DFT results

Q: What does r²SCAN give for CuAgC (space group P3)?
A: The energy of formation is 0.06 eV per atom.

Task: estimate the GGA-PBEsol result for HoIr3 (space group Pm-3m).
Answer: shear modulus 111.7 GPa and Young's modulus 291 GPa